Computed values

CoBi (P6_3/mmc) by DFT (PBEsol) => density of states within about 0.2 eV of the Fermi energy 0.838 states/eV per atom, ⟨vF⟩ 4.146 10⁵ m/s, G_Hill 60.31 GPa, VRH Young's modulus 155.7 GPa, C11 185.5 GPa, C12 89.59 GPa
ordered Ga0.75Al0.25P0.25As0.75 (R3m), +2.4% biaxial strain in the (11-20) plane by PET-OMAD-S (machine-learned potential) => E_strained − E_unstrained 11.01 meV atom⁻¹, mean in-plane stress σ∥ (positive = tensile) 3.259 GPa
Ga5N4As (I-4m2), on the lattice of Al5N4As by PET-OMAD-S (machine-learned potential) => lowest zone-center optical phonon frequency (negative if imaginary) 68.47 cm-1
Ta2CuCS2 (P3m1) by TPSS => formation energy from the elements -0.72 eV per atom
Na2PbSnCl6 (R3), -2% uniaxial strain along [0001] by DFT (PBEsol) (remark: without LO-TO splitting) => highest Γ-point phonon frequency 227 cm-1
Ru2NiAl3 (P4/mmm) by HSE06 hybrid DFT => V/N 12.8 Å³/atom
AlInPSb (Cm) by DFT (PBEsol) => calculated E_gap 0.57 eV
Ca2SnTe3 (P-3m1) by HSE06 hybrid DFT => calculated E_gap 1.77 eV
AuReO4 (I-4) by HSE06 hybrid DFT => calculated E_gap 2.48 eV
In6PSb5 (C222), at 1 GPa by PET-OMat-S (machine-learned potential) => lowest zone-center optical phonon frequency (negative if imaginary) 34.41 cm-1
K2GaAlO4 (I-4) by HSE06 hybrid DFT => calculated E_gap 5.45 eV
Cu5Si (R32), on the lattice of Cu5Ge by r2SCAN meta-GGA (remark: without LO-TO splitting) => highest Γ-point phonon frequency 258 cm-1
AlInGa2As3Sb (Amm2), +4.5% biaxial strain in the (001) plane by DFT (PBEsol) (remark: doubtful: the gap is so narrow that the bands may be crossed or inverted) => calculated minimum direct band gap 0.130 eV
InGaNSb (Pmn2_1) by r2SCAN+SOC => density of states within about 0.2 eV of the Fermi energy 0.126 states/eV per atom
InGa3Al2Sb6 (C222) by r2SCAN meta-GGA => formation energy from the elements -0.24 eV per atom
ordered Mg0.5Zn0.5SnSe1.5Te0.5 (Cm) by DFT (PBEsol) (remark: doubtful) => ε∞ (isotropic average) 15.75, n_avg (long-wavelength limit, mean over directions) 3.969
Co3GaAl2 (P4/mmm) by r2SCAN meta-GGA => lowest zone-center optical phonon frequency (negative if imaginary) 156.9 cm-1
Zr3N4 (R-3m), -1.6% biaxial strain in the (0001) plane by DFT-LDA => E_strained − E_unstrained 9.110 meV atom⁻¹, mean in-plane stress σ∥ (positive = tensile) -7.881 GPa
CdIn2GeAs4 (I-42m) by DFT-LDA => bulk modulus B 62 GPa
D022 VPd3 (I4/mmm), -2% biaxial strain in the (001) plane by HISS => density of states within about 0.2 eV of the Fermi energy 0.330 states/eV per atom, degree of spin polarisation around EF -18.14 %, maximum atom-resolved spin moment 2.409 μB
wurtzite MgSe by PET-OMat-S+D3(BJ) (machine-learned potential) => lowest zone-center optical phonon frequency (negative if imaginary) 50.87 cm-1
BaSO3 (P2_1/m) by r2SCAN meta-GGA (remark: without LO-TO splitting) => highest Γ-point phonon frequency 963 cm-1
TiW (Imma) by r2SCAN meta-GGA => ρ 11.90 g cm⁻³, mean distance to the closest neighbouring atom 2.686 Å, lattice parameter along the a axis 3.184 Å, unit cell dimension b 4.509 Å, unit cell dimension c 9.006 Å, ⟨dNN⟩ (W site, 2-fold coordination) 2.607 Å
Bi2Sn2O7 (C2/m), at 12 GPa by DFT (PBEsol) => static εr 42.8